DFT results

AsSeF in P2₁/m / r2SCAN+D3(BJ) / mean distance between the fluorine site and the 3 closest atoms: 2.443 Å